HSE06 run on cubic gallium(III) arsenide, pair made of Cu incorporated on the Ga sublattice and O incorporated on the As sublattice, most favourable atomic arrangement for each defect charge finished: relaxation volume ΔV_rel of the -1 charge state, Fermi energy at the valence band edge = -20.1 Å^3, relaxation volume at charge -1, Fermi level at the bottom of the conduction band = -39.0 Å^3, slope of defect formation energy vs. (001) biaxial tensile strain, charge state -1, Fermi level at VBM = 104 meV/%, strain derivative of the defect formation energy for uniaxial stress along [110] (tensile strain positive), charge state -1, EF at the VBM, minimum over defect orientations = 26 meV/%, formation energy change per unit tensile strain under [110] uniaxial stress, highest value over orientations, q = -1, EF at the valence band maximum = 76 meV/%
transition-state theory on optB88-vdW//r2SCAN+rVV10 run on clean (110) facet of W, reaction MoCl5 → MoCl4* + Cl* at a full inhibitor layer of trimethoxy(phenyl)silane (bound by SiPh(OMe)3 → SiC9H13O3* + ½ H2; 1.3 per nm²), less one molecule per cell,, supercell area 1.48 nm², p_gas = 10 Pa (remark: not checked against measurements; an unconfirmed saddle; other bonds change too; with estimated vibrations) finished: log10 of the backward rate constant (s⁻¹) at 400 °C = 11.8